vdW-DF-cx gives Ca₅Ge₅H₂Br₁₄ (P3m1) an energy above the lowest-energy combination of other phases of 44 meV per atom.

vdW-DF-cx predicts that CsBiO₂ (C2/c) has a mean atomic volume of 24 Å³ per atom.